Task: estimate the r2SCAN result for CaSc₂Cu₃ in P4/mmm.
Answer: stiffness matrix element C11 107 GPa, stiffness matrix element C12 54.0 GPa, stiffness matrix element C13 48.7 GPa, stiffness matrix element C33 126 GPa, stiffness matrix element C44 28.7 GPa and stiffness matrix element C66 42.3 GPa

Q: What does r2SCAN give for Mn₃CoRh₂As₃ in Amm2?
A: The stiffness matrix element C11 is 182 GPa, the stiffness matrix element C12 is 86.6 GPa, the stiffness matrix element C13 is 79.3 GPa, the stiffness matrix element C22 is 239 GPa, the stiffness matrix element C23 is 89.9 GPa and the stiffness matrix element C33 is 195 GPa.

Task: estimate the r2SCAN+U result for W3O8 in Pbam.
Answer: stiffness matrix element C11 367 GPa, stiffness matrix element C12 136 GPa, stiffness matrix element C13 54.7 GPa, stiffness matrix element C22 259 GPa, stiffness matrix element C23 33.8 GPa and stiffness matrix element C33 762 GPa

Q: What does r2SCAN+rVV10 give for Sn2P2O7 in P-1?
A: The stiffness matrix element C24 is -3.1 GPa, the stiffness matrix element C25 is -1.5 GPa, the stiffness matrix element C26 is -1.4 GPa, the stiffness matrix element C34 is -1.0 GPa, the stiffness matrix element C35 is 15.1 GPa and the stiffness matrix element C36 is -1.7 GPa.

Task: estimate the r2SCAN result for TaCoAu in Cmcm.
Answer: stiffness matrix element C44 74.3 GPa, stiffness matrix element C55 104 GPa and stiffness matrix element C66 67.7 GPa

Task: estimate the r2SCAN+U result for Li₂FeSiO₄ in P2₁/c.
Answer: stiffness matrix element C46 8.1 GPa

Task: estimate the r2SCAN result for CaCu₅Al₇ in Imm2.
Answer: stiffness matrix element C11 200 GPa, stiffness matrix element C12 62.5 GPa, stiffness matrix element C13 52.5 GPa, stiffness matrix element C22 224 GPa, stiffness matrix element C23 44.9 GPa and stiffness matrix element C33 238 GPa

Q: What does r2SCAN+rVV10 give for C₁₂H₁₀F₃N₃O in P-1?
A: The stiffness matrix element C11 is 20.4 GPa, the stiffness matrix element C12 is 8.7 GPa, the stiffness matrix element C13 is 6.5 GPa, the stiffness matrix element C22 is 17.5 GPa, the stiffness matrix element C23 is 9.8 GPa and the stiffness matrix element C33 is 22.5 GPa.

Task: estimate the r2SCAN result for Li₂PtO₃ in C2/m.
Answer: stiffness matrix element C44 44.4 GPa, stiffness matrix element C55 48.9 GPa, stiffness matrix element C66 65.1 GPa, stiffness matrix element C15 10.9 GPa, stiffness matrix element C25 -9.8 GPa and stiffness matrix element C35 0.9 GPa

Q: What does r2SCAN give for Y3Sc2S7 in C2/m?
A: The stiffness matrix element C44 is 38.4 GPa, the stiffness matrix element C55 is 38.9 GPa, the stiffness matrix element C66 is 63.2 GPa, the stiffness matrix element C15 is -3.8 GPa, the stiffness matrix element C25 is -1.3 GPa and the stiffness matrix element C35 is 2.0 GPa.

Task: estimate the r2SCAN+U result for KMnPO₄ in P-1.
Answer: stiffness matrix element C24 6.5 GPa, stiffness matrix element C25 -0.6 GPa, stiffness matrix element C26 -1.8 GPa, stiffness matrix element C34 3.7 GPa, stiffness matrix element C35 -1.7 GPa and stiffness matrix element C36 0.1 GPa

Task: estimate the r2SCAN+rVV10 result for Ba₂MgSnS₅ in Cmc2₁.
Answer: stiffness matrix element C11 93.2 GPa, stiffness matrix element C12 29.1 GPa, stiffness matrix element C13 29.7 GPa, stiffness matrix element C22 47.2 GPa, stiffness matrix element C23 31.8 GPa and stiffness matrix element C33 69.7 GPa

Task: estimate the r2SCAN result for Ca₃Pd₄Sn₂ in C2/m.
Answer: stiffness matrix element C46 7.7 GPa

Q: What does r2SCAN give for Ag₂Sc₂SnS₆ in C2/m?
A: The stiffness matrix element C46 is -0.4 GPa.

Q: What does r2SCAN give for HfCoRhCu in Pmmm?
A: The stiffness matrix element C44 is 118 GPa, the stiffness matrix element C55 is 110 GPa and the stiffness matrix element C66 is 129 GPa.

Q: What does r2SCAN give for Mg2Rh5GeB2 in P4/mbm?
A: The stiffness matrix element C11 is 331 GPa, the stiffness matrix element C12 is 152 GPa, the stiffness matrix element C13 is 123 GPa, the stiffness matrix element C33 is 415 GPa, the stiffness matrix element C44 is 87.9 GPa and the stiffness matrix element C66 is 99.9 GPa.

Q: What does r2SCAN give for BaSr4In5 in P4/mmm?
A: The stiffness matrix element C11 is 42.6 GPa, the stiffness matrix element C12 is 17.6 GPa, the stiffness matrix element C13 is 17.1 GPa, the stiffness matrix element C33 is 45.4 GPa, the stiffness matrix element C44 is 27.1 GPa and the stiffness matrix element C66 is 27.5 GPa.

Task: estimate the r2SCAN+rVV10 result for VSbF10 in P-1.
Answer: stiffness matrix element C11 44.7 GPa, stiffness matrix element C12 11.7 GPa, stiffness matrix element C13 3.6 GPa, stiffness matrix element C22 26.9 GPa, stiffness matrix element C23 6.4 GPa and stiffness matrix element C33 27.0 GPa

Q: What does r2SCAN give for CaScAu₂ in P4/mmm?
A: The stiffness matrix element C11 is 109 GPa, the stiffness matrix element C12 is 64.7 GPa, the stiffness matrix element C13 is 57.6 GPa, the stiffness matrix element C33 is 119 GPa, the stiffness matrix element C44 is 27.8 GPa and the stiffness matrix element C66 is 35.4 GPa.

Task: estimate the r2SCAN+rVV10 result for PtSe₂O₅ in C2/c.
Answer: stiffness matrix element C46 -0.2 GPa

Q: What does r2SCAN+rVV10 give for C₁₆H₂₀Gd₂O₂₀S₂ in P-1?
A: The stiffness matrix element C11 is 45.9 GPa, the stiffness matrix element C12 is 21.6 GPa, the stiffness matrix element C13 is 13.8 GPa, the stiffness matrix element C22 is 68.7 GPa, the stiffness matrix element C23 is 22.3 GPa and the stiffness matrix element C33 is 44.6 GPa.

Q: What does r2SCAN give for Lu₂Hf₂O₇ in C2/m?
A: The stiffness matrix element C44 is 13.5 GPa, the stiffness matrix element C55 is 52.7 GPa, the stiffness matrix element C66 is 45.2 GPa, the stiffness matrix element C15 is -17.4 GPa, the stiffness matrix element C25 is 30.9 GPa and the stiffness matrix element C35 is 2.0 GPa.

Q: What does r2SCAN give for Sc₂MgPd₄Sn in R-3m?
A: The stiffness matrix element C11 is 196 GPa, the stiffness matrix element C12 is 92.2 GPa, the stiffness matrix element C13 is 85.7 GPa, the stiffness matrix element C33 is 200 GPa, the stiffness matrix element C44 is 36.0 GPa and the stiffness matrix element C14 is -17.8 GPa.

Q: What does r2SCAN give for MnRuGe in P-62m?
A: The stiffness matrix element C11 is 293 GPa, the stiffness matrix element C12 is 140 GPa, the stiffness matrix element C13 is 129 GPa, the stiffness matrix element C33 is 198 GPa and the stiffness matrix element C44 is 103 GPa.